compound & space group & system & functional & thermoelectric power (TEP) at 300 K with doping of 1e+18 per cubic centimetre [μV K⁻¹] & thermoelectric power (TEP) at 300 K with doping of 1e+19 per cubic centimetre [μV K⁻¹] & thermoelectric power (TEP) at 300 K with doping of 1e+20 per cubic centimetre [μV K⁻¹] & thermoelectric power (TEP) at 300 K with doping of 1e+21 per cubic centimetre [μV K⁻¹] \\
\hline
ordered Mg0.75Zn0.25Te & P-43m & p-type carriers & r2SCAN + SOC & 529 & 333 & 153 & 46 \\
W2SeS3 & Pm & holes & HSE06 + SOC & 438 & 245 & 87 & 36 \\
H1 In1 O2 & Pmn21 & p-type carriers & r2SCAN + SOC & 696 & 499 & 308 & 160 \\
Bi2 F2 O9 Rb2 Se3 & Cm & conduction-band electrons & HSE06 + SOC & -485 & -292 & -133 & -55 \\